First-principles data

tetragonal GaRh$_2$V (I4/mmm)
functional: r2SCAN
average DOS within approximately ±0.4 eV of the Fermi level: 0.616 states/eV per atom
electron spin polarization in an energy window around E$_F$: 45.88 %
max. atomic spin moment m$_s$: 0.844 Bohr magnetons